Computed values

Task: estimate the DFT-r2SCAN result for vacancy-assisted iron migration in titanium trialuminide [No. 139] (on Al's site, paired with a vacancy of Al).
Answer: Bader charge of Fe (at the transition state) -0.76 e, magnetic moment of Fe (at the transition state) 2.79 μB, relaxation volume (at the transition state) -4.0 Å³, shortest Fe-Al distance (at the transition state) 2.63 Å and shortest Fe-Ti distance (at the transition state) 2.76 Å

Q: What does r2SCAN+rVV10 give for one Fe atom on free-standing graphene with a divacancy rebuilt as three pentagons and three heptagons (where it lands)?
A: The Bader charge of Fe is 0.94 e and the shortest Fe-C distance is 2.14 Å.

Task: estimate the DFT-r2SCAN result for substitutional Fe solute on the Zn site at the (0001) deformation fault (I2) in zinc oxide [No. 186] (charge +1).
Answer: Bader charge of Fe (on the site nearest the fault plane) 1.73 e, distance from Fe to its nearest atom (on the site nearest the fault plane) 1.901 Å, Bader charge of Fe (far from the fault) 1.74 e and distance from Fe to its nearest atom (far from the fault) 1.9 Å

Q: What does DFT-r2SCAN give for iron monoaluminide [No. 221]?
A: The Bader charge of Fe (on the site beside 8 Al and 6 Fe) is -1.94 e and the Bader charge of Al (on the site beside 8 Fe and 6 Al) is 1.94 e.

Q: What does DFT-r2SCAN give for a Fe$_{Mo}$ center in molybdenum [No. 229]?
A: The Bader charge of Fe is 0.01 e, the magnetic moment of Fe is 2.90 μB, the relaxation volume is -2.9 Å³ and the shortest Fe-Mo distance is 2.73 Å.

Q: What does DFT-r2SCAN give for vacancy-assisted iron migration in ruthenium aluminide [No. 221] (on Al's site, paired with a vacancy of Al)?
A: The Bader charge of Fe (at the transition state) is 0.63 e, the magnetic moment of Fe (at the transition state) is 3.28 μB, the relaxation volume (at the transition state) is 1.5 Å³ and the shortest Fe-Ru distance (at the transition state) is 2.33 Å.

Q: What does r2SCAN+rVV10 give for single Fe adatom on a free-standing pristine 1H-WSe$_2$ monolayer (where it lands)?
A: The Bader charge of Fe is 0.52 e, the Hirshfeld moment of Fe is 2.35 μB, the net spin moment is 2 μB, the shortest Fe-Se distance is 2.25 Å and the shortest Fe-W distance is 2.59 Å.

Q: What does DFT-r2SCAN give for Fe on Al's site at the prismatic stacking fault on (11-20) in AlN [P63mc] (with a shift of 1/2[1-101], charge 0)?
A: The Bader charge of Fe (on the site nearest the fault plane) is 1.50 e, the distance from Fe to its nearest atom (on the site nearest the fault plane) is 1.93 Å, the Bader charge of Fe (far from the fault) is 1.53 e, the distance from Fe to its nearest atom (far from the fault) is 1.956 Å and the relaxation volume (far from the fault) is 2.6 Å³.